Computed values

L12 ScAl3 / DFT-r2SCAN / R at λ = 450 nm: 63 % / R at λ = 550 nm: 65 % / R at λ = 633 nm: 59 % / R at λ = 650 nm: 59 %
hexagonal Y3AgAu2In3 (P-62m) / DFT-r2SCAN / R at λ = 450 nm: 48 % / R at λ = 550 nm: 53 % / R at λ = 633 nm: 60 % / R at λ = 650 nm: 59 %
BaCuZnSi2 (I-4m2) / DFT-r2SCAN / R at λ = 450 nm: 47 % / R at λ = 550 nm: 44 % / R at λ = 633 nm: 43 % / R at λ = 650 nm: 43 %
tetragonal TiTa4Fe5 (P4/mmm) / DFT-r2SCAN / R at λ = 450 nm: 53 % / R at λ = 550 nm: 52 % / R at λ = 633 nm: 55 % / R at λ = 650 nm: 55 %
Y2ZnGa5 (I4mm) / DFT-r2SCAN / R at λ = 450 nm: 72 % / R at λ = 550 nm: 72 % / R at λ = 633 nm: 72 % / R at λ = 650 nm: 72 %
W6B4C (Pbam) / DFT-r2SCAN / R at λ = 450 nm: 57 % / R at λ = 550 nm: 60 % / R at λ = 633 nm: 62 % / R at λ = 650 nm: 62 %
rhombohedral SrSc2Pd9 (R-3m) / DFT-r2SCAN / R at λ = 450 nm: 53 % / R at λ = 550 nm: 56 % / R at λ = 633 nm: 60 % / R at λ = 650 nm: 61 %
Ba3AuN (P21/m) / r2SCAN+rVV10 / R at λ = 450 nm: 29 % / R at λ = 550 nm: 35 % / R at λ = 633 nm: 32 % / R at λ = 650 nm: 32 %
orthorhombic Ba2Cu3P4 (Ibam) / DFT-r2SCAN / R at λ = 450 nm: 39 % / R at λ = 550 nm: 39 % / R at λ = 633 nm: 37 % / R at λ = 650 nm: 37 %
monoclinic Ca2Ga3Ge (Cm) / DFT-r2SCAN / R at λ = 450 nm: 60 % / R at λ = 550 nm: 51 % / R at λ = 633 nm: 51 % / R at λ = 650 nm: 52 %
monoclinic Pd7ZnBi2As2 (C2/m) / DFT-r2SCAN / R at λ = 450 nm: 62 % / R at λ = 550 nm: 65 % / R at λ = 633 nm: 70 % / R at λ = 650 nm: 70 %
cubic Rb2RhCl6 (Fm-3m) / r2SCAN+rVV10 / R at λ = 450 nm: 17 % / R at λ = 550 nm: 13 % / R at λ = 633 nm: 10 % / R at λ = 650 nm: 10 %